First-principles data

[HSE06 ΔSCF on r²SCAN+rVV10 geometries] hydroxylated MgO(111), with 13.1 bridging OH per nm², surface Mg atom (bonded to 5 O, and to N of the adsorbate; 1.1 Å below the adsorbate-free surface's top heavy atom; one of 3 alike) beside the adsorbed product of the step OH* + aniline → NHPh* + H2O, coverage 1.09 per nm² (remark: its calibration, in a metal, may not carry over; the product may have lower forms): core-level Mg 2p3/2 binding energy (from the vacuum level of the adsorbate-free surface, calibrated to one measured line) = 51.68 eV
[HSE06 ΔSCF on r²SCAN+rVV10 geometries] clean α-Al2O3(0001) slab, Mg atom (bonded to 3 C, and to 3 O of the surface) of intact adsorbed MgCp2, coverage 0.73 per nm² (remark: its lab check passed, but had no case like this; partly dissociated, with a bond stretched by over 18%; its calibration, in a metal, may not carry over): core-level Mg 2p3/2 binding energy (from the vacuum level of the adsorbate-free surface, calibrated to one measured line) = 55.52 eV
[r²SCAN ΔSCF on r²SCAN+rVV10 geometries] SiO2 (amorphous, 4.1 surface OH per nm²), Mg atom (bonded to 6 C, and to 2 O of the surface) of intact adsorbed MgCp2, coverage 0.69 per nm² (remark: its lab check passed, but had no case like this; one small patch, and a learned potential made the glass; the surface is metastable, as it has a lower form; partly dissociated, with a bond stretched by over 18%; its calibration, in a metal, may not carry over): core-level Mg 2p3/2 binding energy (from the vacuum level of the adsorbate-free surface, calibrated to one measured line) = 55.85 eV
[r²SCAN ΔSCF on r²SCAN+rVV10 geometries] bare Ir(111) slab, Mg atom (bonded to 4 C, and to 3 Ir of the surface) of intact adsorbed MgCp2, coverage 0.98 per nm² (remark: its lab check passed, but had no case like this; partly dissociated, with a bond stretched by over 18%; its calibration, in a metal, may not carry over): core-level Mg 2p3/2 binding energy (from the Fermi level, calibrated to one measured line) = 50.42 eV
[PBEsol ΔSCF on r²SCAN+rVV10 geometries] bare Cu(111) slab, Mg atom (in C5H5Mg; bonded to 5 C, and to 3 Cu of the surface) of reacted MgCp2 (split into C5H5Mg (on Cu) and C5H5 (on Cu)), coverage 1.14 per nm² (remark: its lab check passed, but had no case like this; its calibration, in a metal, may not carry over; other products may be lower): core-level Mg 2p3/2 binding energy (from the Fermi level, calibrated to one measured line) = 49.83 eV